Relaxed structures from a DFT study of an ordered monolayer of the aminosilane C22H49NSi (O-H* + R-SiMe2(NMe2) → O-SiMe2R* + HNMe2, R = octadecyl) on hydroxylated α-Al2O3(1-102), with 4.1 terminal OH and 4.1 bridging OH per nm²

They can include metastable forms, forms that only their symmetry keeps from distorting, and reference structures, such as a clean host or a free molecule. Many lattices were held, and may come from another functional. Learned potentials proposed many of the starting structures, and made any amorphous part.

A slab (24 Al, 20 C, 50 H, 40 O and 1 Si atoms), relaxed in rev-vdW-DF2 with the first 26 atoms held:
135
Lattice="-1.7554 6.7633 0 -6.6137 -2.2544 0 0 0 60" pbc="T T F"
H -1.489 0.597 1
H -5.673 2.852 1
O -1.614 0.007 1.743
O -5.798 2.261 1.743
H -4.598 1.31 2.362
H -2.169 5.819 2.362
O -4.208 0.655 3.026
O -1.779 5.164 3.026
O -2.246 2.509 3.115
O -6.431 4.764 3.115
Al -2.318 0.653 3.254
Al -6.503 2.907 3.254
Al -5.601 -0.565 3.575
Al -3.171 3.944 3.575
O -0.546 0.896 4.113
O -6.412 1.123 4.067
O -4.731 3.15 4.113
O -3.983 5.632 4.067
Al -1.317 2.543 4.807
Al -5.502 4.798 4.807
Al -4.603 1.466 4.877
Al -2.174 5.975 4.877
O -4.794 -0.462 5.235
O -2.807 1.322 5.219
O -6.992 3.576 5.219
O -2.365 4.047 5.235
O -5.306 1.715 6.577
O -0.706 2.149 6.557
O -4.891 4.403 6.556
O -2.877 6.224 6.577
Al -5.507 -0.198 6.947
Al -2.211 0.922 6.918
Al -6.395 3.177 6.918
Al -3.079 4.311 6.946
O -2.953 2.598 7.645
O -7.137 4.853 7.646
O -3.701 0.089 7.662
O -1.272 4.598 7.661
Al -4.442 1.765 8.392
Al -1.146 2.886 8.363
Al -5.333 5.142 8.366
Al -2.013 6.273 8.392
O -1.347 0.97 8.733
O -5.532 3.226 8.732
O -5.95 0.541 8.758
O -3.521 5.048 8.755
O -4.288 -1.358 10.08
O -3.849 1.361 10.086
O -1.858 3.145 10.073
O -8.032 3.615 10.084
Al -2.051 1.222 10.427
Al -6.235 3.476 10.426
Al -5.334 0.151 10.506
Al -2.908 4.651 10.498
O -1.921 -0.458 11.216
O -6.105 1.801 11.231
O -6.853 -0.693 11.262
O -4.435 3.818 11.254
Al -1.058 3.245 11.764
Al -5.237 5.511 11.772
Al -4.336 2.048 12.114
Al -1.932 6.532 12.104
O -4.416 0.186 12.232
O -1.989 4.682 12.212
O -2.449 2.032 12.322
O -6.649 4.308 12.336
H -2.038 1.336 12.982
H -6.217 3.63 12.969
O -1.038 0.303 13.603
O -5.035 2.7 13.628
H -5.964 0.067 14.443
H -0.567 0.671 14.37
H -0.891 3.25 14.606
C -6.525 0.779 15.075
Si -5.485 2.349 15.177
H -3.091 0.366 15.349
H -7.534 3.763 15.351
H -6.048 4.758 15.409
C -6.508 3.816 15.754
H -6.727 0.305 16.049
H -3.228 2.812 16.055
C -4.017 2.084 16.327
C -3.442 0.661 16.358
H -3.115 5.556 16.409
H -4.244 -0.054 16.624
H -6.58 3.865 16.852
H -1.485 1.21 17.099
C -2.294 0.499 17.355
H -4.34 2.367 17.35
H -1.371 4.088 17.389
C -3.471 5.849 17.418
H -4.271 5.128 17.677
H -8.18 4.247 18.195
H -6.09 0.366 18.292
H -2.645 0.8 18.363
C -1.658 4.352 18.424
C -2.324 5.727 18.421
H -2.393 3.583 18.732
H -6.299 2.775 19.007
H -4.232 -1.131 19.222
C -6.384 0.635 19.326
C -7.041 2.015 19.325
H -2.693 5.962 19.437
H -7.129 -0.125 19.634
H -4.405 1.286 19.912
C -5.16 0.542 20.234
H -4.148 4.12 20.189
C -4.53 -0.85 20.252
H -7.322 2.289 20.362
H -5.293 -1.594 20.557
H -2.555 -0.217 20.867
C -3.32 -0.956 21.178
H -2.329 2.622 21.167
C -4.453 4.413 21.213
H -5.445 0.829 21.265
H -5.219 3.674 21.52
H -2.488 5.058 21.843
H -0.472 1.165 22.1
C -3.25 4.316 22.15
H -3.617 -0.663 22.204
C -2.616 2.926 22.193
H -3.371 2.188 22.527
H -7.256 1.342 22.774
H -6.954 4.196 23.006
C -0.74 1.465 23.133
C -1.39 2.848 23.103
H -3.56 4.61 23.172
H -1.479 0.718 23.481
H -5.374 -0.109 23.664
C -6.107 -0.86 24.016
C -7.219 4.517 24.028
H -1.677 3.14 24.132
H -7.91 3.763 24.439
H -6.299 4.497 24.634
H -6.374 -0.563 25.047

A slab (24 Al, 20 C, 50 H, 40 O and 1 Si atoms), relaxed in rev-vdW-DF2 with the first 26 atoms held:
135
Lattice="8.3691 -4.5089 0 2.4292 4.5089 0 0 0 60" pbc="T T F"
H 9.31 0.597 1
H 5.125 2.852 1
O 9.184 0.006 1.743
O 5 2.261 1.743
H 6.201 1.31 2.362
H 2.016 3.564 2.362
O 6.59 0.655 3.026
O 2.405 2.909 3.026
O 6.123 -1.999 3.115
O 1.938 0.255 3.115
Al 8.48 0.653 3.254
Al 4.296 2.907 3.254
Al 5.198 -0.565 3.575
Al 1.013 1.689 3.575
O 7.823 -3.613 4.113
O 3.639 -1.358 4.113
O 8.571 -1.131 4.067
O 4.387 1.123 4.067
Al 7.052 -1.966 4.807
Al 2.868 0.289 4.807
Al 6.195 1.466 4.877
Al 2.01 3.721 4.877
O 6.004 -0.462 5.235
O 7.991 1.322 5.219
O 1.82 1.793 5.235
O 3.807 3.576 5.219
O 7.661 -2.358 6.557
O 9.675 -0.538 6.577
O 3.479 -0.104 6.555
O 5.493 1.717 6.576
Al 9.472 -2.451 6.946
Al 5.292 -0.197 6.946
Al 8.588 0.926 6.92
Al 4.402 3.178 6.917
O 5.416 -1.908 7.649
O 1.229 0.345 7.642
O 7.098 0.091 7.665
O 2.911 2.346 7.661
Al 7.219 -1.618 8.376
Al 3.036 0.635 8.358
Al 6.356 1.766 8.391
Al 2.168 4.022 8.389
O 7.021 -3.535 8.735
O 2.834 -1.282 8.726
O 9.03 -1.711 8.757
O 4.849 0.538 8.751
O 6.521 -1.362 10.098
O 2.316 0.896 10.064
O 6.952 1.369 10.084
O 2.756 3.623 10.085
Al 6.325 -3.284 10.434
Al 2.125 -1.031 10.415
Al 9.633 -2.103 10.504
Al 5.466 0.14 10.495
O 3.938 -0.695 11.246
O 8.871 -0.452 11.24
O 4.68 1.8 11.192
O 8.122 -2.952 11.267
Al 3.126 0.995 11.744
Al 7.315 -1.253 11.836
Al 10.655 -0.216 12.088
Al 6.436 2.047 12.069
O 6.343 0.198 12.206
O 2.195 2.429 12.211
O 5.901 -2.48 12.326
O 1.743 -0.221 12.309
H 6.289 -3.138 12.986
H 2.151 -0.89 12.983
H 8.303 -2.046 13.647
O 5.731 2.704 13.603
O 10.026 0.344 13.67
H 7.324 -0.524 14.079
H 5.538 2.095 14.336
C 7.996 -1.326 14.435
H 2.532 1.874 14.903
Si 9.583 -0.515 15.008
H 7.427 -1.918 15.158
H 5.357 -2.638 15.326
H 3.55 3.259 15.396
C 2.56 2.787 15.522
H 3.645 -1.003 16.294
H 6.982 0.644 16.309
C 7.825 1.364 16.311
C 9.144 0.59 16.474
H 2.467 2.499 16.581
H 7.551 -3.227 16.69
C 3.775 -1.439 17.304
H 5.939 -1.32 17.336
H 1.867 0.538 17.319
C 5.151 -2.097 17.399
H 9.078 -0.058 17.371
H 5.421 2.29 17.405
H 8.744 -2.114 18.22
H 4.273 0.468 18.185
C 2.13 0.223 18.347
H 5.271 -2.565 18.396
C 3.547 -0.352 18.353
H 1.406 -0.574 18.608
H 7.225 -0.264 19.118
H 2.724 2.169 19.072
C 8.945 -2.462 19.252
C 1.959 1.402 19.304
H 3.777 -0.751 19.361
H 8.169 -3.225 19.462
H 9.564 -0.534 20.008
C 7.406 -0.629 20.148
H 5.675 1.565 20.052
C 8.782 -1.291 20.218
H 6.624 -1.39 20.336
H 2.176 1.072 20.339
H 8.014 1.289 20.938
H 4.131 3.361 20.989
C 7.236 0.525 21.134
C 5.857 1.18 21.075
H 5.079 0.411 21.247
H 8.973 -1.637 21.252
H 8.502 -3.872 21.921
H 4.032 -1.432 21.926
C 4.301 2.978 22.014
C 5.675 2.312 22.086
H 7.426 0.161 22.162
H 3.516 2.215 22.181
H 6.884 -2.093 22.869
C 0.313 0.267 22.949
H 2.473 0.371 22.851
C 1.689 -0.394 23.019
H 10.329 -0.494 23.133
H 5.841 1.919 23.108
H 9.27 -2.318 23.735
C 8.505 -3.09 23.939
C 7.112 -2.463 23.882
H 1.858 -0.779 24.043
H 6.335 -3.2 24.143
H 7.017 -1.614 24.578
H 8.707 -3.455 24.963

A slab (24 Al, 8 H and 40 O atoms), relaxed in rev-vdW-DF2 with the first 26 atoms held:
72
Lattice="8.3691 -4.5089 0 2.4292 4.5089 0 0 0 60" pbc="T T F"
H 9.31 0.597 1
H 5.125 2.852 1
O 9.184 0.006 1.743
O 5 2.261 1.743
H 6.201 1.31 2.362
H 2.016 3.564 2.362
O 6.59 0.655 3.026
O 2.405 2.909 3.026
O 6.123 -1.999 3.115
O 1.938 0.255 3.115
Al 8.48 0.653 3.254
Al 4.296 2.907 3.254
Al 5.198 -0.565 3.575
Al 1.013 1.689 3.575
O 7.823 -3.613 4.113
O 3.639 -1.358 4.113
O 8.571 -1.131 4.067
O 4.387 1.124 4.067
Al 7.052 -1.966 4.807
Al 2.868 0.289 4.807
Al 6.195 1.466 4.877
Al 2.01 3.721 4.877
O 6.004 -0.462 5.235
O 7.991 1.322 5.219
O 1.82 1.793 5.235
O 3.807 3.576 5.219
O 7.662 -2.359 6.557
O 9.677 -0.538 6.577
O 3.478 -0.105 6.557
O 5.492 1.716 6.577
Al 9.475 -2.451 6.947
Al 5.29 -0.197 6.947
Al 8.587 0.923 6.918
Al 4.402 3.178 6.918
O 5.415 -1.91 7.646
O 1.23 0.345 7.646
O 7.097 0.09 7.663
O 2.912 2.345 7.663
Al 7.22 -1.621 8.364
Al 3.036 0.634 8.365
Al 6.355 1.766 8.392
Al 2.171 4.021 8.392
O 7.021 -3.536 8.734
O 2.836 -1.281 8.734
O 9.032 -1.713 8.755
O 4.847 0.541 8.755
O 6.507 -1.357 10.076
O 2.323 0.897 10.077
O 6.948 1.365 10.087
O 2.763 3.619 10.087
Al 6.317 -3.287 10.43
Al 2.133 -1.033 10.43
Al 9.643 -2.104 10.502
Al 5.459 0.15 10.502
O 8.872 -0.46 11.214
O 4.687 1.795 11.214
O 8.124 -2.948 11.259
O 3.939 -0.693 11.259
Al 7.308 -1.255 11.764
Al 3.123 1 11.765
Al 10.643 -0.21 12.097
Al 6.459 2.044 12.098
O 6.38 0.186 12.226
O 2.195 2.441 12.226
O 5.92 -2.471 12.321
O 1.736 -0.217 12.321
H 6.328 -3.139 12.996
H 2.143 -0.884 12.996
O 9.914 0.45 13.613
O 5.729 2.704 13.614
H 9.772 -0.138 14.371
H 5.589 2.116 14.372

A slab (24 Al, 20 C, 50 H, 40 O and 1 Si atoms), relaxed in rev-vdW-DF2 with the first 26 atoms held:
135
Lattice="-1.7554 6.7633 0 -6.6137 -2.2544 0 0 0 60" pbc="T T F"
H -1.489 0.597 1
H -5.673 2.852 1
O -1.614 0.007 1.743
O -5.798 2.261 1.743
H -4.598 1.31 2.362
H -2.169 5.819 2.362
O -4.208 0.655 3.026
O -1.779 5.164 3.026
O -2.246 2.509 3.115
O -6.431 4.764 3.115
Al -2.318 0.653 3.254
Al -6.503 2.907 3.254
Al -5.601 -0.565 3.575
Al -3.171 3.944 3.575
O -0.546 0.896 4.113
O -6.412 1.123 4.067
O -4.731 3.15 4.113
O -3.983 5.632 4.067
Al -1.317 2.543 4.807
Al -5.502 4.798 4.807
Al -4.603 1.466 4.877
Al -2.174 5.975 4.877
O -4.794 -0.462 5.235
O -2.807 1.322 5.219
O -6.992 3.576 5.219
O -2.365 4.047 5.235
O -5.306 1.716 6.577
O -0.707 2.149 6.556
O -4.891 4.404 6.557
O -2.877 6.224 6.577
Al -5.507 -0.198 6.947
Al -2.211 0.922 6.917
Al -6.395 3.178 6.918
Al -3.079 4.311 6.946
O -2.954 2.599 7.644
O -7.138 4.853 7.646
O -3.701 0.089 7.663
O -1.272 4.599 7.662
Al -4.442 1.765 8.391
Al -1.148 2.887 8.362
Al -5.333 5.141 8.366
Al -2.013 6.273 8.391
O -1.349 0.971 8.73
O -5.532 3.226 8.734
O -5.95 0.539 8.753
O -3.522 5.049 8.757
O -4.286 -1.362 10.081
O -3.849 1.362 10.085
O -1.864 3.149 10.071
O -8.035 3.62 10.085
Al -2.05 1.218 10.424
Al -6.237 3.476 10.429
Al -5.336 0.146 10.499
Al -2.911 4.659 10.503
O -6.858 -0.694 11.247
O -1.926 -0.458 11.221
O -6.109 1.794 11.207
O -4.429 3.813 11.269
Al -1.058 3.253 11.754
Al -5.244 5.504 11.779
Al -4.34 2.037 12.097
Al -1.915 6.557 12.099
O -4.423 0.183 12.225
O -1.989 4.693 12.215
O -2.446 2.04 12.319
O -6.637 4.289 12.329
H -2.028 1.372 12.98
H -6.236 3.613 12.997
O -0.881 0.418 13.62
O -5.068 2.671 13.618
H -5.262 2.064 14.352
H -4.418 4.728 14.676
H -1.47 4.477 14.808
H -3.51 -0.47 14.919
Si -1.032 -0.207 15.15
H -7.012 3.558 15.344
C -4.433 5.66 15.272
H -5.958 0.075 15.462
C -1.39 5.35 15.478
H -1.729 1.943 16.17
H -4.663 5.367 16.312
C -0.94 1.199 16.399
C -6.184 -0.363 16.457
H -4.534 1.825 16.471
H -1.453 4.99 16.515
H -5.388 -1.113 16.631
H -1.197 0.793 17.399
H -6.924 1.43 17.399
C -6.085 0.727 17.526
C -4.768 1.505 17.509
H -3.103 3.705 17.46
H -3.934 0.84 17.808
H -5.567 3.443 18.037
C -4.791 2.744 18.408
H -6.229 0.271 18.524
C -3.448 3.469 18.485
H -1.674 5.625 18.517
H -4.183 5.476 18.839
H -2.684 2.785 18.907
C -3.491 4.753 19.317
H -5.111 2.453 19.428
H -5.189 -1.488 19.522
C -2.121 5.407 19.505
H -1.081 0.661 19.827
H -1.436 4.683 19.989
C -0.406 -0.066 20.323
H -3.929 4.532 20.31
C -5.644 -1.68 20.514
H -3.898 0.491 20.456
H -6.391 0.326 20.827
H -6.723 4.362 21.016
C -5.687 -0.377 21.314
H -0.86 -0.27 21.312
H -2.601 2.493 21.379
C -4.323 0.3 21.461
H -5.094 2.302 21.752
H -3.619 -0.395 21.961
C -4.38 1.612 22.246
H -6.109 -0.575 22.319
C -3.024 2.304 22.386
H -1.27 4.479 22.358
H -3.776 4.318 22.65
H -2.313 1.617 22.887
C -3.088 3.618 23.166
H -4.798 1.417 23.253
C -1.727 4.291 23.349
H -6.552 4.206 23.369
H -2.468 6.307 23.603
H -1.042 3.593 23.869
C -1.796 5.604 24.132
H -3.538 3.431 24.16
C -7.042 4 24.335
H -5.364 -1.81 24.881
H -6.371 3.339 24.909
H -2.269 5.416 25.114

A slab (24 Al, 8 H and 40 O atoms), relaxed in rev-vdW-DF2 with the first 26 atoms held:
72
Lattice="-1.7554 6.7633 0 -6.6137 -2.2544 0 0 0 60" pbc="T T F"
H -1.489 0.597 1
H -5.673 2.852 1
O -1.614 0.007 1.743
O -5.798 2.261 1.743
H -4.598 1.31 2.362
H -2.169 5.819 2.362
O -4.208 0.655 3.026
O -1.779 5.164 3.026
O -2.246 2.509 3.115
O -6.431 4.764 3.115
Al -2.318 0.653 3.254
Al -6.503 2.907 3.254
Al -5.601 -0.565 3.575
Al -3.171 3.944 3.575
O -0.546 0.896 4.113
O -6.412 1.123 4.067
O -4.731 3.15 4.113
O -3.983 5.632 4.067
Al -1.317 2.543 4.807
Al -5.502 4.798 4.807
Al -4.603 1.466 4.877
Al -2.174 5.975 4.877
O -4.794 -0.462 5.235
O -2.807 1.322 5.219
O -6.992 3.576 5.219
O -2.365 4.047 5.235
O -5.306 1.715 6.577
O -0.707 2.148 6.557
O -4.891 4.403 6.557
O -2.877 6.224 6.577
Al -5.508 -0.198 6.947
Al -2.212 0.922 6.918
Al -6.396 3.176 6.918
Al -3.079 4.311 6.947
O -2.954 2.597 7.646
O -7.138 4.852 7.645
O -3.701 0.088 7.663
O -1.272 4.597 7.662
Al -4.443 1.764 8.391
Al -1.148 2.885 8.364
Al -5.333 5.14 8.364
Al -2.014 6.273 8.391
O -1.348 0.97 8.733
O -5.532 3.225 8.733
O -5.951 0.538 8.755
O -3.522 5.047 8.755
O -4.29 -1.362 10.076
O -3.85 1.361 10.086
O -1.861 3.147 10.076
O -8.035 3.615 10.085
Al -2.051 1.217 10.428
Al -6.237 3.472 10.429
Al -5.338 0.147 10.502
Al -2.909 4.656 10.501
O -1.925 -0.463 11.213
O -6.11 1.791 11.213
O -6.858 -0.698 11.26
O -4.428 3.812 11.26
Al -1.06 3.249 11.763
Al -5.244 5.504 11.764
Al -4.339 2.041 12.098
Al -1.911 6.549 12.099
O -4.417 0.182 12.225
O -1.987 4.692 12.224
O -2.448 2.034 12.321
O -6.633 4.287 12.32
H -2.043 1.368 12.997
H -6.227 3.621 12.996
O -0.882 0.444 13.615
O -5.067 2.699 13.614
H -1.018 -0.143 14.376
H -5.205 2.111 14.374
